First-principles data

Q: What does DFT-r2SCAN give for InReO<sub>4</sub> (space group I4<sub>1</sub>md)?
A: The energy of the lowest non-altermagnetic order relative to the lowest altermagnetic order is -79.6 meV per magnetic atom.